formula; case; method; remark; infrared intensity (per cell, field normal to the surface) [km/mol]
β-Si3N4(0001) covered with NH2 (6.0 nm⁻²) and NH (6.0 nm⁻²); "band of the antisymmetric Si-N stretch of NH bonded to two Si (mixed with the bend of NH bonded to two Si; one mode per cell) at the reacting site before the step N-H* + MoF6 → N-MoF5* + HF, cell area 1.5 nm²"; rev-vdW-DF2; "not checked against measurements; less sure, as it couples to atoms that were held"; 3.5
amorphous SiO2 surface with 4.1 OH groups per nm²; band of the O-H stretch of OH bonded to Si (2 modes per cell) at the reacting site before the step O-H* + Si2Cl6 → O-Si(SiCl3)Cl2* + HCl (SiCl3 = trichlorosilyl), cell area 1.5 nm²; rev-vdW-DF2; "not checked against measurements; one small patch, and a learned potential made the glass"; 61
Si(100)-(2×1), with one H on each dimer atom; "band of the bend of CH bonded to two C and Ru (the 5th highest in wavenumber of 6 such; 2 modes per cell) at the reacting site after the step Si-H* + RuCp2 → Si-Ru(C5H5)* + CpH, 1.2 nm² cell"; PBEsol; "not checked against measurements; the product may have lower forms"; 0.1